DFT results

Ba4Cl3FAt4 (I-42m) by HSE06+D3 → computed direct gap Eg,dir 4.280 eV
Zr5Zn (P4/mmm) by DFT (r2SCAN) → N(E) within ~0.2 eV of EF 1.231 states/eV per atom, Drude ħω_p (rms average over x, y and z) 4.267 eV, basal-plane Drude plasma energy ħω_p 4.750 eV, directionally averaged resistivity–mean free path product 10.09 10⁻¹⁶ Ω m², (ρλ)_ab 8.166 10⁻¹⁶ Ω m², c-axis resistivity–mean free path product 19.09 10⁻¹⁶ Ω m²
ordered AlSi0.75Ge0.25P (Cm) by DFT (PBEsol) → effective mass of electrons 0.30 m0
Y2PdSi (Amm2) by rev-vdW-DF2 → mean atomic volume 22.3 Å^3/atom
RaSr2Se3 (P-3m1), +1% biaxial strain in the (11-20) plane by DFT (r2SCAN) → mean atomic volume 34.2 Å^3/atom
PdNi2Al (P4/mmm), at 5 GPa by LDA (VWN) → N(E) within ~0.2 eV of EF 1.015 states/eV per atom, mean carrier speed at the Fermi energy 2.450 10⁵ m/s, electron spin polarization in an energy window around EF -21.89 %, highest spin magnetic moment among all atomic sites 0.218 Bohr magnetons
MgSc2GeO6 (P-3m1), +0.8% biaxial strain in the (0001) plane by rigid-ion Morse (force field) → strain energy 1.099 meV/atom, avg. in-plane stress (+ = tension) 1.704 GPa
WNbCSn (P-6m2) by MS-B86bl → ΔHf -0.12 eV/atom
NaAgPtF6 (P312) by PET-MAD-S 1.6+D3(BJ) (machine-learned potential) → B0 34 GPa
Ti6SeO5 (P-62m), +2% biaxial strain in the (10-10) plane by CHGNet 0.3.0 (machine-learned potential) → mean atomic volume 11.2 Å^3/atom
ordered In2Sn0.5Ge0.5S (I-4) by HISS → effective mass of electrons 0.06 m0
TaMnIr2 (P4/mmm) by DFT (PBEsol) → computed energy gap 0.00 eV
Be2ZnSe3 (Cc), +1.2% biaxial strain in the (001) plane by DFT (PBEsol) → strain energy 2.744 meV/atom, avg. in-plane stress (+ = tension) 1.939 GPa
IrWO5 (Amm2) by DFT (PBEsol) → B0 225 GPa
Ge4C (R3m), +3% biaxial strain in the (0001) plane by PET-OMat-S (machine-learned potential) → mean atomic volume 19.9 Å^3/atom
In2Te (C2/m) by DFT (PBEsol) → lowest zone-center optical phonon frequency (negative if imaginary) 14.67 1/cm
Cu3AsTe2Se2 (C2) by DFT (LDA) → N(E) within ~0.2 eV of EF 0.405 states/eV per atom
NiCo2Ge2 (P3m1) by DFT (r2SCAN) → a-axis length 3.868 Å, c-axis lattice parameter 4.848 Å, theoretical density 8.508 g/cm³, average nearest-neighbor distance ⟨dNN⟩ 2.335 Å
Rb2MnSnS4 (I-42m) by Hartree-Fock → net spin moment 0.00 Bohr magnetons per atom
Y2IrSi (Amm2), +1% uniaxial strain along [001] by mBEEF → N(E) within ~0.2 eV of EF 0.642 states/eV per atom, mean carrier speed at the Fermi energy 3.240 10⁵ m/s
La5ScIn2N2 (I4/mmm) by TM (remark: doubtful: the cell and its end members may not have kept one structure) → enthalpy of mixing ΔH_mix from the Pm-3m end members Sc3InN and La3InN 37.83 meV/atom
Au4Al2Sn3BiSb2 (I-42m) by DFT (LDA) → mean atomic volume 23.7 Å^3/atom
NaAgF4 (I4/mcm) by HSE03 → computed energy gap 3.17 eV
Sn2Ge7Si (Cm) by DFT (PBEsol) → ΔHf 0.04 eV/atom